First-principles data

Formula & System & Functional & Remark & Shortest bond from adsorbate Co to surface Ta [Å] & Shortest bond from adsorbate C to surface Ta [Å] & Shortest bond from adsorbate H to surface Ta [Å] & Largest change in Co-C bond length on adsorption [Å] & Largest change in C-C bond length on adsorption [Å] & Largest change in C-H bond length on adsorption [Å] \\
\hline
CoCp2 adsorbed on bare θ-TaN(0001), ending in Ta & coverage 1.12 per nm², intact & r²SCAN+rVV10 & partly dissociated, with a bond stretched by over 18%; the surface is metastable, as it has a lower form & 2.50 & 2.10 & 2.27 & 2.392 & 0.154 & 0.037 \\